[PBEsol] VNbTaN3 [P3], neutral Vac(Nb), vs. pure elements, 36 atoms/cell: defect formation energy = 4.56 eV
[revPBE] GaInAsP [Pmm2], neutral V(P) (next to 4 Ga), vs. pure elements, 24 atoms/cell (remark: doubtful: it includes the strain energy of another functional's geometry): defect formation energy = 2.20 eV
[r2SCAN] W2SSe3 [P3m1], neutral Se-on-S antisite, 24-atom cell, from the pure elements (remark: doubtful: it includes the strain energy of another functional's geometry): defect formation energy = 0.48 eV
[MACE-MPA-0 (machine-learned potential)] TiZrN2 [R-3m], neutral V(Zr), vs. pure elements, 28 atoms/cell: defect formation energy = 2.58 eV